Compound	Symmetry	Case	Theory	Remark	Surface formation energy [J/m^2]
Fe5Sn (11-20)	P-3m1	-	r²SCAN+rVV10	-	2.08
MnCoB (113)	Fmmm	-	r2SCAN	-	2.32
inverse perovskite Er3InN (100)	-	-	r2SCAN	-	1.25
Sr2Ge3 (131)	Cmcm	-	r2SCAN	-	0.51
Na3BiMg2O6 (131)	C2/m	-	r²SCAN+rVV10	-	1.02
C2F4 (tetrafluoroethene)	P21/c	(110) slab	r²SCAN+rVV10	-	0.13
YSe5 (010)	Cmcm	-	r²SCAN+rVV10	-	0.18
Cu2GeTeS2	Imm2	(101) surface	r²SCAN+rVV10	may be polar	0.52
Na2Se2 (disodium diselenide)	P63/mmc	(10-10) slab	r2SCAN	-	0.30
TbNiGa (101)	Pnma	spin-restricted	r2SCAN	-	1.15
wurtzite-stannite Cu2HgSiS4 (110)	-	-	r2SCAN	-	0.26
HfAl4C4	P-3m1	(0001) surface	r2SCAN	-	1.19
Ta2CoAl8 (001)	P4/mmm	spin-restricted	r2SCAN	-	1.65
α-Fe6Ga5 (201)	-	-	r2SCAN	-	1.66
K2Mg2O3 (11-1)	P21/c	-	r2SCAN	-	0.83
μ-Nb6Co7 (0001)	-	-	r²SCAN+rVV10	-	2.94